Calculated properties

non-crystalline InGaZnO₄, In atom (neighbours O at 1.99, 2.04, 2.06 and 2.14 Å; nearest metal Zn at 3.09 Å; 2.47 Å from the defect) at an O vacancy (charge +2; the missing O was bonded to 2 In and 1 Ga; nearest metals In at 2.3 Å, In at 2.5 Å, Ga at 3.0 Å, In at 3.2 Å and Ga at 3.4 Å) by HSE06 ΔSCF on r²SCAN geometries (remark: not checked against measurements; a learned potential made the glass; without the cell's charged background, about 0.2 eV higher per unit of positive charge) => core-level In 3d binding-energy shift (relative to its element's mean in the defect-free film) 0.77 eV